Calculated properties

rev-vdW-DF2//r2SCAN+rVV10 run on clean Si(001)-2×1, strained by −1.5% in its plane, reaction Pb (adatom) + Si (top layer) → Pb (top layer) + Si (adatom) (incorporation of an adatom), 2.29 nm² cell (remark: not checked against measurements) finished: incorporation energy (negative if favourable) = 0.38 eV
r2SCAN+rVV10 run on clean Si(001)-2×1, with its top layer of Sb, reaction S (adatom) + Sb (top layer) → S (top layer) + Sb (adatom) (incorporation of an adatom), 2.36 nm² cell (remark: not checked against measurements) finished: incorporation energy (negative if favourable) = 0.21 eV
r2SCAN+rVV10 run on clean InN(10-10) surface, reaction Zn (adatom) + In (top layer) → Zn (top layer) + In (adatom) (incorporation of an adatom), 1.61 nm² simulation cell (remark: not checked against measurements) finished: incorporation energy (negative if favourable) = -0.67 eV
rev-vdW-DF2//r2SCAN+rVV10 run on clean InN(10-10), reaction Ga (adatom) + In (top layer) → Ga (top layer) + In (adatom) (incorporation of an adatom), 1.61 nm² cell (remark: not checked against measurements) finished: incorporation energy (negative if favourable) = -1.18 eV
RPBE//r2SCAN+rVV10 run on clean Si(001)-(2×1) under +3.0% biaxial strain, reaction Ge (adatom) + Si (top layer) → Ge (top layer) + Si (adatom) (incorporation of an adatom), 2.51 nm² simulation cell (remark: not checked against measurements; includes a change in the dimers' buckling and spins) finished: incorporation energy (negative if favourable) = 0.05 eV
r2SCAN+rVV10 run on clean Si(001)-(2×1) under +1.5% biaxial strain, reaction Ga (adatom) + Si (top layer) → Ga (top layer) + Si (adatom) (incorporation of an adatom), 2.44 nm² simulation cell (remark: not checked against measurements) finished: incorporation energy (negative if favourable) = -0.01 eV
r2SCAN+rVV10 run on clean AlAs(110) surface, reaction Si (adatom) + Al (top layer) → Si (top layer) + Al (adatom) (incorporation of an adatom), 1.36 nm² simulation cell (remark: not checked against measurements) finished: incorporation energy (negative if favourable) = 0.01 eV
HSE06-D3(BJ)//r2SCAN+rVV10 run on clean GaN(10-10) surface, reaction Zn (adatom) + Ga (top layer) → Zn (top layer) + Ga (adatom) (incorporation of an adatom), 1.32 nm² simulation cell (remark: not checked against measurements) finished: incorporation energy (negative if favourable) = -0.21 eV
r2SCAN+rVV10 run on clean Si(001)-2×1, with its top layer of Sb, reaction Bi (adatom) + Sb (top layer) → Bi (top layer) + Sb (adatom) (incorporation of an adatom), 2.36 nm² cell (remark: not checked against measurements; includes a rearrangement of the surface) finished: incorporation energy (negative if favourable) = 0.21 eV
ωB97M-V//r2SCAN+rVV10 run on clean GaN(11-20) surface, reaction Mg (adatom) + Ga (top layer) → Mg (top layer) + Ga (adatom) (incorporation of an adatom), 1.14 nm² simulation cell (remark: not checked against measurements) finished: incorporation energy (negative if favourable) = -0.83 eV
HSE06-D3(BJ)//r2SCAN+rVV10 run on clean GaAs(110) surface, reaction In (adatom) + Ga (top layer) → In (top layer) + Ga (adatom) (incorporation of an adatom), 1.35 nm² simulation cell (remark: not checked against measurements) finished: incorporation energy (negative if favourable) = 0.39 eV
RPBE//r2SCAN+rVV10 run on clean Si(001)-(2×1) under −1.5% biaxial strain, reaction Te (adatom) + Si (top layer) → Te (top layer) + Si (adatom) (incorporation of an adatom), 2.29 nm² simulation cell (remark: not checked against measurements) finished: incorporation energy (negative if favourable) = 0.41 eV